DFT results

Sc2GeN in P63/mmc was studied in r2SCAN+rVV10, quasi-harmonic to first order, where its average linear CTE at 300 K (r2SCAN) equals 9.4 10⁻⁶/K, its r2SCAN average linear TEC in the range 300–1000 K equals 10.5 10⁻⁶/K, its Grüneisen γ (300 K, r²SCAN) equals 1.59, its r2SCAN thermal pressure coefficient at 300 K equals 3.67 MPa/K, its coefficient of thermal expansion α_a in the a direction at 300 K calculated with r2SCAN equals 11.3 10⁻⁶/K and its coefficient of thermal expansion α_b in the b direction at 300 K calculated with r2SCAN equals 11.3 10⁻⁶/K.